Simulation summary

SrCa3Cl8 (Pm-3m) by DFT-r2SCAN (remark: doubtful: the cell and its end members may not have kept one structure) → energy of mixing from SrCl2 and CaCl2 in the Fm-3m structure 5.782 meV/atom